## CH₃C(O)₂CHC(C)O adsorbed on the Rh (100) facet
optB88-vdW//rev-vdW-DF2 results
remark: the same calculation in rev-vdW-DF2 missed its lab check
formation energy (against CH4(g), H2O(g) and H2(g)): 5.72 eV

## Nb(N(CH₃)₂)5 + OH → Nb(CH₃NCH₂)(N(CH₃)₂)4 + H₂O (gas-phase abstraction)
r2SCAN-D4//ωB97X-D3(BJ) results
remark: the same calculation in ωB97M-V missed its lab check on transition metals' reaction enthalpies
reaction enthalpy at 298 K: -141.8 kJ/mol

## amorphous In-Ga oxide (In:Ga = 2:1), O atom (bonded to 1 In and 2 Ga at 1.85 to 2.30 Å), defect-free, quenched sample 5
r2SCAN meta-GGA results
remark: such values missed their lab check; a learned potential made the glass
quadrupole coupling C_Q of ¹⁷O: 5.01 MHz
field-gradient asymmetry η: 0.43

## zincblende GaAs in F-43m, Ni_{Ga} defect, in its lowest form at each charge
r2SCAN meta-GGA results
lowest principal value of the elastic dipole (positive if it expands the crystal) (charge -1, Fermi level at the valence band top): -4.4 eV
middle principal value of the elastic dipole (positive if it expands the crystal) (charge -1, Fermi level at the valence band top): -4.4 eV
highest principal value of the elastic dipole (positive if it expands the crystal) (charge -1, Fermi level at the valence band top): 0.4 eV

## clean Al(111) single-crystal surface, ordered monolayer of the carboxylic acid C19H38O2 (R-COOH → RCOO* + ½ H2, R = octadecyl), 3.63 molecules per nm², 1 per cell
optB88-vdW on rev-vdW-DF2 geometries results
remark: this kind of calculation missed its lab check; such changes were mostly too negative; noisy by about 0.05 eV; a thicker slab binds a little more weakly
change in work function on coating: -1.64 eV

## non-crystalline GeS₂, reaction Ge-S + NH3 → Ge-NH2 + H-S of one molecule with one Ge-S bond, at one 2.15 Å bond picked for a low transition state, with the attacked Ge bonded to 3 S, and the leaving S to 2 Ge at an angle of 105° to the bond
r2SCAN+rVV10 results
remark: this method missed its lab check on reaction energies; a learned potential made the glass; other bonds change too; includes a settling of the glass itself
free energy of reaction (each gas at 1 bar, 25 °C): -0.50 eV
free energy of reaction (each gas at 1 bar, 400 °C): 0.05 eV
free energy of reaction (each gas at 1 bar, 900 °C): 0.71 eV

## a 3-atom Mn cluster on Si(100)-(2×1), with one H on each dimer atom, lowest form found, including any reaction with the surface
r2SCAN+rVV10 results
remark: this method missed its lab check; it reacts with the surface, and a lower structure may well be missing
binding energy per atom against free atoms (positive if bound): 2.23 eV

## Zn substituting for S in free-standing monolayer 2H-WS₂
HSE06 hybrid DFT results
remark: a lower bound, as the guest's own compounds aren't counted; not checked against measurements
formation energy when neutral (W-rich, with Zn from hcp Zn): 2.63 eV
formation energy when neutral (S-rich, with Zn from hcp Zn): 4.00 eV

## gaseous SnH3(OSiMe3), name: trihydrido(trimethylsiloxo)tin
binary-encounter-Bethe (BEB) theory on G0W0 levels//ωB97X-D3(BJ) results
remark: not checked against measurements
electron energy at the peak of the ionization cross section: 70 eV

## otherwise clean GaP(110) surface, reaction C2H5* + H* → C2H6(g) (recombinative desorption) at two bonded surface atoms (Ga-C2H5 and P-H), 1.25 nm² cell
transition-state theory on HSE06-D3(BJ)//r2SCAN+rVV10 results
remark: r2SCAN+rVV10 missed its lab check on barriers; a higher saddle may lie on the way
log10 of the rate constant of crossing the barrier in s⁻¹ (400 °C): -0.7
log10 of the rate constant of crossing the barrier in s⁻¹ (550 °C): 1.8
log10 of the rate constant of crossing the barrier in s⁻¹ (700 °C): 3.4

## Ni₂Si in Pnma, Rh_{Ni} defect, the lowest of the inequivalent sites, rich limits set by the pure elements or spontaneous vacancies, ignoring other compounds
r2SCAN meta-GGA results
remark: not checked against measurements
solution energy (Ni-rich, Rh from bulk Rh): -0.37 eV
solution energy (Si-rich, Rh from bulk Rh): -1.16 eV

## third intermediate in the aqueous oxidation of the Cd-S bond of Cd(OH)(H2O)2-SH (a cluster model of CdS) by Br2, 3 further explicit waters, etchant at 1 mol/L, multistep oxidation; at this point: with the bond whole and a new group other than water on the metal after the oxidant has split
B3LYP-D4/C-PCM results
Cd-S distance (bond to the leaving group): 2.546 Å
Cd-Br distance (new bond): 2.600 Å
angle between the new bond and the bond to the leaving group: 130 degrees